Simulation summary

Within HSE06 hybrid DFT, a (010)-oriented slab of TiV₆Mo₅ (≈13-Å-thick layer, film plane {110} in the underlying cubic frame) is found to have an average DOS within approximately ±0.2 eV of the Fermi level of 0.817 states/eV per atom. Within HSE06 hybrid DFT, B substituting for C (site 4 of 5) in W2Mo2CrC5 (Amm2) (1 in 25) is found to have an average DOS within approximately ±0.4 eV of the Fermi level of 0.174 states/eV per atom. the Sc₃Mo₄ (100) surface (I4/mmm) (6.3 Å slab) was studied in HSE06 hybrid DFT (remark: doubtful: it includes the strain energy of another functional's geometry), where its surface energy per unit area equals 2.23 J/m². Within r2SCAN meta-GGA, the Mo₂IrCo (110) surface (P4/mmm) (5.7 Å slab) is found to have an average DOS within approximately ±0.2 eV of the Fermi level of 1.122 states/eV per atom. Within HSE06 hybrid DFT, the RbBeF₃ (001) surface (P2₁2₁2₁) (12.5 Å slab) is found to have an electron affinity of 0.53 eV. Within r2SCAN meta-GGA, a (110)-oriented slab of AuAg₈ (~12 Å thick ({100} of the parent cubic lattice), outermost Ag replaced by Cu) is found to have a WF of 4.30 eV. Within HISS, the B19 MoRh (001) surface (Pmma) (9.6 Å slab) is found to have an average DOS within approximately ±0.2 eV of the Fermi level of 0.747 states/eV per atom. the SrRu₂O₆ (112̄0) surface (P3̄1m) (5.2 Å slab) was studied in r2SCAN meta-GGA, where its E_vac − E_VBM equals 5.31 eV. Within r2SCAN meta-GGA, In-site Al (AlIn) (site 2 of 3) in In₅GaN₆ (P2) (substitution level 1/10) is found to have an energy of substitution of -2.54 eV. As-site P (PAs) (8-fold site) in Ca₆As₃O₂ (Fmmm) (substitution level 1/9) was studied in DFT-LDA, where its average DOS within approximately ±0.4 eV of the Fermi level equals 0.516 states/eV per atom. Within DFT (PBEsol), the BaMnRuP₂ (100) surface (I4̄m2) (7.8 Å slab) is found to have a WF of 3.88 eV. Within HSE06 hybrid DFT, TaNbW2Mo4 (P2/m) is found to have a cell volume per atom of 16.0 Å3/atom.